With rVV10, we obtain for a neutral Nb vacancy in NbOCl2Br (space group C2) (30-atom cell) a theoretical largest Eg near the Fermi energy of 0.679 eV and a theoretical E_gap (HOMO-LUMO) of 0.537 eV.
With GGA-PBEsol, we obtain for a neutral Se vacancy (next to 2 Cd and 2 Mg) in MgCd2Se3 (space group Imm2) (30-atom cell) a theoretical largest Eg near the Fermi energy of 1.606 eV and a theoretical E_gap (HOMO-LUMO) of 1.606 eV.